Relaxed structures from a DFT study of Si on Ge's site at the perfect screw dislocation in Ge (Fd-3m)

They can include metastable forms and reference structures, such as a clean host or a free molecule. Learned potentials proposed many of the starting structures, and made any amorphous part.

The defect in the dipole's cell (Ge575Si, charge +2), relaxed in r2SCAN:
576
Lattice="21.2816 -19.7002 2.0054 20.7081 19.7002 -2.014 0 0 16.0607" pbc="T T T"
Ge 30.174 10.25 -1.005
Ge 27.838 9.48 -0.779
Ge 13.864 6.901 -0.66
Ge 13.87 9.36 -0.724
Ge 25.523 6.195 -0.568
Ge 16.187 10.203 -0.587
Ge 23.174 10.284 -0.575
Ge 25.487 13.59 -0.614
Ge 18.551 6.138 -0.493
Ge 20.866 6.98 -0.484
Ge 20.856 9.443 -0.53
Ge 16.187 12.665 -0.549
Ge 23.167 12.748 -0.521
Ge 18.501 13.505 -0.477
Ge 18.584 3.678 -0.344
Ge 18.478 15.965 -0.334
Ge 20.782 16.821 -0.318
Ge 20.718 19.278 -0.053
Ge 14.186 -0.473 0.049
Ge 16.444 0.379 -0.031
Ge 40.811 0.403 0.002
Ge 5.835 0.473 0.082
Ge 30.098 0.522 0.26
Ge 25.757 -3.661 0.416
Ge 14.112 -2.938 0.378
Ge 5.713 2.923 0.375
Ge 36.068 3.614 0.402
Ge 33.753 2.744 0.521
Ge 28.076 -2.819 0.563
Ge 8.044 3.675 0.63
Ge 11.825 -6.295 0.749
Ge 11.832 -3.875 0.669
Ge 8.044 6.154 0.734
Ge 30.465 -6.967 0.875
Ge 31.354 6.967 0.878
Ge 30.464 -9.435 0.955
Ge 10.359 9.421 1.012
Ge 31.358 9.43 0.951
Ge 9.47 -6.987 1.082
Ge 10.358 6.954 1.092
Ge 32.778 -6.163 1.232
Ge 29.001 6.269 1.208
Ge 12.695 10.194 1.236
Ge 32.774 -3.683 1.332
Ge 28.995 3.847 1.287
Ge 26.677 10.288 1.28
Ge 26.674 12.758 1.342
Ge 7.063 -2.773 1.435
Ge 12.748 2.8 1.403
Ge 15.047 6.106 1.396
Ge 17.36 9.401 1.438
Ge 24.35 9.472 1.415
Ge 15.012 13.481 1.446
Ge 15.067 3.643 1.55
Ge 22.041 6.169 1.531
Ge 17.367 6.939 1.488
Ge 24.358 7.009 1.451
Ge 19.677 10.24 1.477
Ge 19.668 12.702 1.526
Ge 21.981 13.545 1.51
Ge 4.749 -3.64 1.558
Ge 35.108 -2.941 1.591
Ge 26.713 2.919 1.584
Ge 10.751 -0.566 1.676
Ge 19.76 2.858 1.699
Ge 22.067 3.706 1.675
Ge 21.95 16.004 1.661
Ge 34.976 -0.491 1.874
Ge 26.646 0.455 1.913
Ge 17.539 -0.451 2.037
Ge 24.386 -0.396 1.994
Ge 2.29 0.44 1.985
Ge 12.967 0.371 1.964
Ge 19.842 0.402 1.985
Ge 37.296 0.371 1.984
Ge 6.971 -0.338 2.112
Ge 20.04 -16.84 2.28
Ge 22.344 -15.984 2.298
Ge 22.241 -3.695 2.308
Ge 17.594 -2.911 2.284
Ge 22.322 -13.523 2.441
Ge 19.958 -6.998 2.447
Ge 15.285 -3.753 2.387
Ge 24.547 -2.843 2.354
Ge 37.255 2.82 2.361
Ge 4.542 3.743 2.388
Ge 17.654 -12.769 2.483
Ge 24.636 -12.683 2.515
Ge 17.648 -10.304 2.537
Ge 19.966 -9.462 2.493
Ge 15.3 -6.213 2.53
Ge 22.272 -6.156 2.458
Ge 15.333 -13.614 2.575
Ge 24.636 -10.22 2.552
Ge 26.959 -6.919 2.627
Ge 10.622 -2.892 2.615
Ge 12.986 -9.499 2.74
Ge 26.953 -9.378 2.692
Ge 12.987 -7.047 2.744
Ge 29.315 -3.654 2.699
Ge 32.55 3.633 2.659
Ge 29.297 -6.126 2.821
Ge 9.197 3.01 2.763
Ge 32.546 6.104 2.804
Ge 30.111 0.584 2.918
Ge 9.099 0.601 3.047
Ge 30.176 10.264 3.016
Ge 33.98 -7.052 3.237
Ge 8.298 -6.13 3.16
Ge 30.2 2.994 3.209
Ge 11.546 6.116 3.17
Ge 8.312 -3.655 3.281
Ge 11.549 3.645 3.315
Ge 27.85 7.012 3.281
Ge 13.861 9.4 3.298
Ge 27.846 9.475 3.266
Ge 31.626 -2.897 3.368
Ge 13.869 6.932 3.362
Ge 16.187 10.212 3.43
Ge 23.17 10.275 3.438
Ge 25.482 13.577 3.388
Ge 18.544 6.13 3.519
Ge 25.525 6.2 3.456
Ge 20.86 6.973 3.527
Ge 20.853 9.436 3.482
Ge 16.18 12.672 3.466
Ge 23.164 12.738 3.491
Ge 18.494 13.514 3.54
Ge 36.282 -3.76 3.594
Ge 3.544 -2.836 3.625
Ge 16.259 2.818 3.615
Ge 25.546 3.739 3.588
Ge 38.588 -2.915 3.693
Ge 23.24 2.894 3.705
Ge 18.572 3.667 3.667
Ge 18.47 15.976 3.685
Ge 20.774 16.826 3.703
Ge 38.532 -0.455 3.938
Ge 27.981 -0.344 3.864
Ge 3.378 -0.391 3.985
Ge 21.011 -0.419 4.022
Ge 16.306 0.37 3.991
Ge 23.296 0.438 3.992
Ge 33.969 0.368 4.016
Ge 40.832 0.401 3.988
Ge 20.692 19.281 3.99
Ge 13.985 -0.488 4.099
Ge 5.635 0.461 4.063
Ge 23.52 -16.806 4.28
Ge 18.859 -16.03 4.321
Ge 18.766 -3.728 4.307
Ge 21.073 -2.877 4.285
Ge 31.756 -0.572 4.305
Ge 18.791 -6.19 4.449
Ge 25.749 -3.639 4.427
Ge 14.109 -2.938 4.391
Ge 5.71 2.925 4.392
Ge 36.067 3.642 4.433
Ge 18.834 -13.567 4.47
Ge 25.808 -13.499 4.526
Ge 21.149 -12.721 4.458
Ge 21.144 -10.257 4.503
Ge 23.462 -9.415 4.544
Ge 16.476 -7.028 4.525
Ge 23.457 -6.95 4.491
Ge 28.065 -2.779 4.547
Ge 14.166 -12.791 4.63
Ge 16.48 -9.491 4.56
Ge 25.777 -6.108 4.589
Ge 11.776 -3.688 4.645
Ge 33.749 2.796 4.575
Ge 28.128 -12.683 4.699
Ge 14.165 -10.333 4.698
Ge 28.13 -10.226 4.715
Ge 7.988 3.863 4.685
Ge 11.781 -6.168 4.751
Ge 8 6.282 4.766
Ge 30.469 -6.986 4.897
Ge 31.36 6.947 4.882
Ge 30.459 -9.446 4.969
Ge 10.364 9.43 5.029
Ge 31.356 9.415 4.96
Ge 9.465 -6.969 5.108
Ge 10.354 6.969 5.102
Ge 32.823 -6.3 5.233
Ge 29.045 6.143 5.24
Ge 32.835 -3.881 5.314
Ge 29.051 3.661 5.346
Ge 12.692 10.211 5.284
Ge 26.66 10.311 5.292
Ge 7.073 -2.815 5.416
Ge 12.759 2.761 5.45
Ge 15.046 6.091 5.408
Ge 24.344 9.471 5.431
Ge 26.657 12.769 5.36
Ge 22.033 6.172 5.544
Ge 17.366 6.933 5.504
Ge 24.348 7.008 5.467
Ge 17.36 9.398 5.451
Ge 19.679 10.239 5.491
Ge 19.672 12.703 5.536
Ge 15.014 13.482 5.471
Ge 21.988 13.548 5.523
Ge 4.755 -3.661 5.559
Ge 35.112 -2.943 5.604
Ge 26.716 2.919 5.603
Ge 15.075 3.622 5.569
Ge 9.066 0.553 5.689
Ge 19.752 2.859 5.709
Ge 22.059 3.71 5.686
Ge 21.961 16.011 5.671
Ge 35.187 -0.48 5.931
Ge 26.847 0.47 5.897
Ge 17.536 -0.455 6.001
Ge 6.852 -0.387 5.977
Ge 24.524 -0.387 6.005
Ge 19.82 0.402 5.971
Ge 37.443 0.373 6.009
Ge 12.848 0.325 6.129
Ge 2.283 0.437 6.053
Ge 20.046 -16.844 6.29
Ge 22.35 -15.993 6.309
Ge 22.253 -3.684 6.328
Ge 17.586 -2.912 6.289
Ge 15.28 -3.759 6.404
Ge 24.566 -2.836 6.381
Ge 37.278 2.818 6.367
Ge 4.539 3.743 6.401
Ge 22.328 -13.531 6.454
Ge 17.658 -12.757 6.502
Ge 24.642 -12.689 6.53
Ge 19.971 -9.453 6.511
Ge 19.964 -6.99 6.467
Ge 15.3 -6.219 6.536
Ge 22.28 -6.148 6.476
Ge 15.341 -13.597 6.603
Ge 17.653 -10.294 6.554
Ge 24.635 -10.229 6.566
Ge 26.954 -6.947 6.635
Ge 9.197 2.877 6.631
Ge 12.979 -9.499 6.724
Ge 26.96 -9.414 6.7
Ge 12.977 -7.037 6.708
Ge 29.275 -3.66 6.682
Ge 32.512 3.636 6.711
Ge 29.277 -6.132 6.828
Ge 10.624 -3.021 6.777
Ge 32.526 6.111 6.831
Ge 31.722 -0.618 6.947
Ge 30.174 10.25 7.025
Ge 10.719 -0.611 7.062
Ge 8.277 -6.127 7.185
Ge 31.626 -3.027 7.235
Ge 11.526 6.109 7.177
Ge 27.839 7.025 7.247
Ge 33.974 -7.031 7.308
Ge 8.272 -3.657 7.329
Ge 11.508 3.636 7.298
Ge 13.869 9.362 7.307
Ge 27.839 9.478 7.25
Ge 30.204 2.868 7.38
Ge 13.863 6.903 7.371
Ge 16.186 10.203 7.444
Ge 25.487 13.589 7.415
Ge 18.552 6.138 7.536
Ge 25.524 6.194 7.462
Ge 20.866 6.98 7.546
Ge 20.856 9.443 7.5
Ge 23.174 10.283 7.455
Ge 16.187 12.665 7.481
Ge 23.167 12.748 7.509
Ge 36.279 -3.76 7.609
Ge 3.565 -2.84 7.63
Ge 16.278 2.826 7.641
Ge 25.539 3.734 7.607
Ge 18.5 13.506 7.554
Ge 38.582 -2.912 7.72
Ge 23.23 2.893 7.71
Ge 18.584 3.678 7.686
Ge 18.479 15.966 7.696
Ge 20.782 16.822 7.713
Ge 33.85 0.32 7.881
Ge 38.528 -0.458 8.011
Ge 3.517 -0.39 8.006
Ge 20.985 -0.419 8.01
Ge 27.863 -0.388 8.036
Ge 16.445 0.378 7.998
Ge 23.287 0.434 7.958
Ge 40.808 0.403 8.034
Ge 20.717 19.279 7.978
Ge 14.186 -0.473 8.079
Ge 5.835 0.473 8.112
Ge 23.514 -16.804 8.306
Ge 18.871 -16.022 8.332
Ge 18.758 -3.723 8.319
Ge 21.065 -2.875 8.296
Ge 30.081 0.545 8.333
Ge 25.758 -3.659 8.448
Ge 14.112 -2.938 8.408
Ge 5.713 2.923 8.405
Ge 36.074 3.622 8.434
Ge 18.842 -13.563 8.482
Ge 25.81 -13.498 8.55
Ge 21.155 -12.719 8.469
Ge 21.146 -10.258 8.517
Ge 16.467 -7.027 8.542
Ge 23.457 -6.956 8.507
Ge 18.783 -6.186 8.463
Ge 14.15 -12.777 8.65
Ge 16.474 -9.49 8.577
Ge 23.463 -9.418 8.558
Ge 25.776 -6.123 8.602
Ge 28.077 -2.817 8.596
Ge 33.76 2.755 8.557
Ge 14.147 -10.307 8.712
Ge 11.832 -3.875 8.698
Ge 8.044 3.675 8.66
Ge 28.122 -12.662 8.765
Ge 28.127 -10.208 8.76
Ge 11.825 -6.296 8.779
Ge 8.044 6.154 8.765
Ge 30.464 -6.969 8.907
Ge 31.353 6.968 8.909
Ge 30.463 -9.436 8.986
Ge 10.36 9.421 9.043
Ge 31.358 9.43 8.982
Ge 9.471 -6.988 9.112
Ge 10.358 6.954 9.122
Ge 28.999 6.275 9.242
Ge 32.776 -6.165 9.268
Ge 28.992 3.854 9.323
Ge 12.695 10.195 9.269
Ge 26.677 10.287 9.309
Ge 32.774 -3.683 9.374
Ge 12.748 2.8 9.433
Ge 15.048 6.106 9.425
Ge 24.35 9.472 9.445
Ge 26.674 12.758 9.371
Ge 7.063 -2.774 9.465
Ge 17.367 6.939 9.518
Ge 24.358 7.009 9.481
Ge 17.36 9.401 9.468
Ge 19.677 10.24 9.507
Ge 15.013 13.48 9.477
Ge 21.981 13.544 9.54
Ge 4.75 -3.64 9.588
Ge 35.108 -2.941 9.623
Ge 26.711 2.92 9.617
Ge 15.067 3.643 9.579
Ge 22.041 6.169 9.561
Ge 19.668 12.702 9.555
Ge 10.751 -0.567 9.706
Ge 19.76 2.859 9.729
Ge 22.067 3.705 9.705
Ge 21.951 16.004 9.691
Ge 34.979 -0.492 9.916
Ge 26.639 0.456 9.948
Ge 24.381 -0.395 10.027
Ge 2.289 0.44 10.016
Ge 12.967 0.371 9.994
Ge 19.842 0.402 10.014
Ge 37.298 0.372 10.021
Ge 17.539 -0.451 10.066
Ge 6.972 -0.338 10.142
Ge 20.04 -16.84 10.31
Ge 22.344 -15.984 10.329
Ge 22.24 -3.695 10.339
Ge 17.594 -2.911 10.314
Ge 15.286 -3.753 10.417
Ge 24.546 -2.843 10.385
Ge 37.257 2.822 10.392
Ge 4.542 3.743 10.418
Ge 22.322 -13.523 10.471
Ge 17.657 -12.766 10.514
Ge 24.636 -12.682 10.546
Ge 19.967 -9.46 10.524
Ge 19.958 -6.997 10.478
Ge 22.272 -6.155 10.489
Ge 15.337 -13.608 10.606
Ge 17.65 -10.302 10.568
Ge 24.637 -10.22 10.582
Ge 15.3 -6.213 10.56
Ge 10.622 -2.892 10.645
Ge 26.953 -9.376 10.722
Ge 26.96 -6.917 10.658
Ge 29.316 -3.65 10.733
Ge 32.55 3.638 10.693
Ge 12.986 -9.498 10.77
Ge 12.987 -7.046 10.774
Ge 9.197 3.01 10.794
Ge 32.547 6.107 10.836
Ge 29.298 -6.123 10.852
Ge 30.109 0.589 10.988
Ge 30.176 10.265 11.047
Ge 9.1 0.601 11.077
Ge 8.298 -6.131 11.19
Ge 30.199 3.002 11.247
Ge 11.546 6.116 11.2
Ge 33.98 -7.051 11.272
Ge 8.312 -3.655 11.311
Ge 11.549 3.644 11.345
Ge 27.847 7.016 11.314
Ge 13.863 9.398 11.328
Ge 27.845 9.479 11.298
Ge 31.624 -2.885 11.411
Ge 13.869 6.931 11.392
Ge 25.482 13.577 11.418
Ge 18.544 6.13 11.549
Ge 25.524 6.201 11.487
Ge 20.853 9.435 11.513
Ge 16.188 10.211 11.46
Ge 23.171 10.275 11.468
Ge 16.181 12.672 11.496
Ge 23.164 12.738 11.521
Ge 36.285 -3.761 11.624
Ge 16.259 2.818 11.645
Ge 25.544 3.741 11.62
Ge 20.86 6.973 11.557
Ge 18.495 13.513 11.57
Ge 38.59 -2.914 11.724
Ge 3.544 -2.836 11.655
Ge 23.238 2.895 11.735
Ge 18.572 3.667 11.697
Ge 18.472 15.975 11.715
Ge 20.776 16.825 11.733
Ge 27.973 -0.341 11.901
Ge 38.533 -0.455 11.973
Ge 3.379 -0.391 12.014
Ge 16.306 0.37 12.021
Ge 23.29 0.438 12.024
Ge 40.833 0.401 12.021
Ge 20.694 19.281 12.02
Ge 13.985 -0.488 12.129
Ge 21.007 -0.419 12.053
Ge 33.962 0.365 12.054
Ge 5.635 0.461 12.092
Ge 23.521 -16.805 12.311
Ge 18.766 -3.728 12.338
Ge 21.072 -2.877 12.316
Ge 18.861 -16.029 12.352
Ge 14.109 -2.938 12.422
Ge 31.748 -0.567 12.397
Ge 5.71 2.925 12.422
Ge 18.835 -13.566 12.501
Ge 21.15 -12.72 12.488
Ge 21.144 -10.256 12.534
Ge 23.457 -6.95 12.522
Ge 18.791 -6.189 12.479
Ge 25.747 -3.638 12.458
Ge 36.067 3.642 12.462
Ge 25.808 -13.499 12.556
Ge 16.48 -9.49 12.591
Ge 23.463 -9.415 12.575
Ge 16.476 -7.027 12.555
Ge 25.777 -6.106 12.62
Ge 28.062 -2.775 12.578
Ge 33.75 2.796 12.606
Ge 14.167 -12.789 12.661
Ge 28.128 -12.683 12.729
Ge 14.165 -10.332 12.728
Ge 28.13 -10.225 12.745
Ge 11.776 -3.688 12.676
Ge 7.988 3.862 12.715
Ge 11.781 -6.168 12.781
Ge 8 6.282 12.796
Ge 30.47 -6.985 12.927
Ge 31.359 6.949 12.913
Ge 30.459 -9.446 13
Ge 31.356 9.417 12.991
Ge 9.464 -6.968 13.138
Ge 10.354 6.969 13.132
Ge 10.364 9.429 13.059
Ge 32.822 -6.296 13.269
Ge 32.835 -3.876 13.348
Ge 29.043 6.149 13.272
Ge 12.693 10.209 13.314
Ge 26.659 10.313 13.324
Ge 7.073 -2.815 13.446
Ge 29.049 3.668 13.377
Ge 15.046 6.09 13.438
Ge 26.656 12.77 13.391
Ge 12.759 2.761 13.48
Ge 17.366 6.933 13.534
Ge 24.347 7.009 13.498
Ge 17.361 9.398 13.481
Ge 24.343 9.472 13.462
Ge 19.679 10.239 13.521
Ge 15.015 13.482 13.501
Ge 4.755 -3.661 13.589
Ge 35.114 -2.945 13.633
Ge 26.715 2.92 13.633
Ge 15.075 3.621 13.599
Ge 22.033 6.172 13.575
Ge 19.673 12.702 13.566
Ge 21.988 13.548 13.553
Ge 9.067 0.553 13.719
Ge 19.751 2.86 13.74
Ge 22.058 3.711 13.717
Ge 21.962 16.011 13.702
Ge 26.837 0.47 13.93
Ge 17.534 -0.455 14.032
Ge 35.185 -0.482 13.963
Ge 6.853 -0.387 14.007
Ge 24.517 -0.387 14.036
Ge 19.818 0.402 14.003
Ge 37.44 0.372 14.044
Ge 2.285 0.437 14.083
Ge 12.848 0.325 14.159
Ge 20.047 -16.843 14.321
Ge 22.351 -15.993 14.34
Ge 17.586 -2.912 14.32
Ge 15.28 -3.758 14.435
Ge 22.251 -3.685 14.358
Ge 24.563 -2.835 14.412
Ge 37.276 2.817 14.397
Ge 4.54 3.743 14.431
Ge 22.329 -13.53 14.485
Ge 17.659 -12.757 14.532
Ge 19.97 -9.453 14.542
Ge 19.963 -6.991 14.497
Ge 22.279 -6.148 14.507
Ge 15.341 -13.596 14.634
Ge 24.643 -12.687 14.56
Ge 17.653 -10.294 14.585
Ge 24.637 -10.226 14.596
Ge 15.299 -6.219 14.567
Ge 26.962 -9.409 14.73
Ge 12.977 -7.036 14.739
Ge 26.958 -6.941 14.665
Ge 29.282 -3.649 14.71
Ge 9.197 2.877 14.661
Ge 32.511 3.637 14.737
Ge 12.979 -9.498 14.754
Ge 10.624 -3.02 14.807
Ge 29.283 -6.123 14.858
Ge 32.526 6.112 14.861
Si 31.731 -0.621 14.986
Ge 10.719 -0.611 15.093
Ge 8.277 -6.126 15.216
Ge 11.526 6.109 15.207
Ge 33.976 -7.034 15.338
Ge 31.631 -2.986 15.261
Ge 11.508 3.635 15.328
Ge 27.837 7.027 15.278
Ge 8.272 -3.656 15.36
Ge 30.206 2.86 15.401
Ge 36.28 -3.76 15.639
Ge 25.538 3.735 15.637
Ge 3.566 -2.84 15.661
Ge 16.278 2.826 15.672
Ge 23.229 2.894 15.741
Ge 38.583 -2.913 15.75
Ge 33.819 0.303 15.9
Ge 38.532 -0.459 16.041
Ge 3.518 -0.391 16.036
Ge 20.983 -0.419 16.041
Ge 23.284 0.434 15.99
Ge 27.866 -0.391 16.059
Ge 23.515 -16.803 16.336
Ge 18.757 -3.723 16.35
Ge 21.064 -2.876 16.327
Ge 18.87 -16.023 16.362
Ge 18.841 -13.563 16.513
Ge 21.154 -12.72 16.499
Ge 21.146 -10.259 16.547
Ge 23.456 -6.957 16.537
Ge 18.782 -6.187 16.494
Ge 25.81 -13.497 16.58
Ge 16.474 -9.491 16.607
Ge 23.463 -9.418 16.588
Ge 16.466 -7.028 16.572
Ge 25.776 -6.123 16.632
Ge 14.15 -12.778 16.68
Ge 14.147 -10.308 16.742
Ge 28.122 -12.661 16.795
Ge 28.128 -10.207 16.79
